DFT results

compound; space group; functional; shear modulus of elasticity [GPa]; Young's modulus of elasticity [GPa]
cubic Ti2TcFe; Fm-3m, #225; r2SCAN; 78; 203
LaCrAsO; P4/nmm; r2SCAN; 36; 95